First-principles data

Calculations on an As vacancy near the interface of Al2O3 on cation-terminated In0.5Ga0.5As(001) (7.9 Å into the In0.5Ga0.5As from interface 1, the upper cation-terminated (001) face of In0.5Ga0.5As against Al2O3, at a site bonded to 2 Ga + 2 In) with HSE06 (remark: one site in one model; shallow levels aren't counted) yield a stable charge across the gap of In0.5Ga0.5As of 1 e.